Calculated properties

Within PET-MAD-S 1.6 (machine-learned potential), Li6MgI8 [Fm-3m] (remark: without LO-TO splitting) is found to have a top zone-centre optical mode of 296 cm^-1.
Tl2AgTiF6 [Fm-3m] was studied in PBE (remark: without LO-TO splitting), where its top zone-centre optical mode equals 477 cm^-1.